Computed values

tetragonal Hf₅NbFe₄ in #123 by r2SCAN → unit-cell parameter a 3.133 Å, c lattice constant 16.50 Å, volumetric mass density 12.39 g/cm³, average nearest-neighbour interatomic distance 2.737 Å, min. internuclear distance 2.707 Å
tetragonal Ag₂ZnGeTe₄ in #121, Bi atom occupying a Te lattice site, substitution level 1/16 by r2SCAN → unit-cell parameter a 6.138 Å, c lattice constant 13.04 Å, average distance from the dopant site to its 4 nearest neighbors 2.773 Å, change in average atomic volume 0.204 %
zinc(II) oxide (ZnO) by r2SCAN → unit-cell parameter a 3.235 Å, c lattice constant 5.212 Å [measured: a = 3.25, c = 5.213 Å (wurtzite, 298 K)]
hexagonal V₅P₃ in #193 by r2SCAN → unit-cell parameter a 6.913 Å, c lattice constant 4.778 Å
rhombohedral CaLa₂SnO₆ in #148 by r2SCAN → unit-cell parameter a 5.963 Å, c lattice constant 14.17 Å
C-type yttrium(III) oxide, H atom occupying an O lattice site, substitution level 1/24 by HSE06 → unit-cell parameter a 10.60 Å, average distance from the dopant site to its 4 nearest neighbors 2.358 Å, change in average atomic volume 0.245 %
triclinic Li₃VOF₅ in #1, Fe atom occupying a vanadium lattice site, substitution level 1/4 by r2SCAN → unit-cell parameter a 4.931 Å, b-axis lattice constant 4.935 Å, c lattice constant 5.148 Å, mean nearest-neighbor distance dNN of the dopant site 1.636 Å, change in average atomic volume -0.149 %
tetragonal RuPtAl₂ in #123, Ni atom occupying a Pt lattice site, substitution level 1/8 by r2SCAN → unit-cell parameter a 4.172 Å, c lattice constant 3.095 Å, average distance from the dopant site to its 8 nearest neighbors 2.550 Å, change in average atomic volume -1.000 %
hexagonal barium silicide (BaSi₂) in #191, Au atom occupying a Si lattice site, 4.17% Au substitution by r2SCAN (remark: doubtful: the cells may differ in a second way, such as a distortion that only some of them made, so their differences needn't come from the stated change) → unit-cell parameter a 4.126 Å, c lattice constant 5.152 Å, change in average atomic volume 0.904 %
BaLa2Cu in P-3m1 by PBEsol (remark: doubtful) → unit-cell parameter a 4.113 Å, c lattice constant 9.792 Å
inverse perovskite Sc₃InN by r2SCAN → unit-cell parameter a 4.463 Å [measured: a = 4.448 Å (cubic)]
RhZnSn in F-43m by r2SCAN → unit-cell parameter a 6.077 Å